Crystal; Space group; Functional; Remark; Enthalpy of mixing ΔH_mix from the P63/mmc end members Cu2Cd and Ag2Cd [meV per atom]
CuAgCd; Cmcm, orthorhombic; PET-OMat-S (machine-learned potential); doubtful: the cell and its end members may not have kept one structure; 23.76